Calculated properties

## missing O atom with added F near the SiO₂/Si(001) interface (model 3), 0.4 Å into the amorphous SiO2 from interface 1
HISS results
remark: one site in one model; one charge is only metastable; the passivant doesn't stay bonded at the defect; its rebonding leaves an atom further out short of a bond; its depth differs with its charge; the same calculation in HSE06 missed its lab check
energy of the 0/-1 charge transition level above the valence-band maximum of silicon: 1.42 eV

## Ge on Si's site near the interface of HfO2/SiO2 on Si(001), 0.7 Å into the amorphous SiO2 from interface 2, the first interface of SiO2 with HfO2, at a site bonded to 4 O
TASK results
remark: one site in one model; a metastable level in HSE06; includes a wider rearrangement of the stack; not converged with the cell's size; the same calculation in HSE06 missed its lab check
energy of the 0/-1 charge transition level above the valence-band maximum of silicon: 0.48 eV